Simulation summary

| formula | space group | method | result |
|---|---|---|---|
| ScHfTi | #187 | r2SCAN | volume-normalised absorption cross-section of a small spherical particle in water over 400–700 nm 13 μm²/μm³; volume-normalised absorption cross-section of a small spherical particle in water over 700–1350 nm 4.9 μm²/μm³ |
| C12H8Br2N2O2Ru | #7 | r2SCAN+rVV10 | distance to the convex hull 202 meV atom⁻¹; crystal binding energy relative to isolated atoms 5.26 eV per atom; theoretical density 2.28 g/cm^3 |
| Mn2O3F | Cmcm | r2SCAN+U | distance to the convex hull 41 meV atom⁻¹; theoretical density 4.90 g/cm^3 |
| YScIrPd | #216 | r2SCAN | minimum Sc–Ir interatomic distance 2.91 Å; minimum Y–Ir interatomic distance 2.91 Å; minimum Y–Pd interatomic distance 2.91 Å |